DFT results

| Crystal | Case | Method | Remark | ΔE relative to 0.75 TiO2 (rutile) + 0.25 SnO2 (rutile) [meV per formula unit] |
|---|---|---|---|---|
| rutile-structured TiO2 with Ti-site Sn substitution (2 in 8 f.u.) | one special quasirandom structure, stress-free | DFT-LDA | not checked against measurements | 78.6 |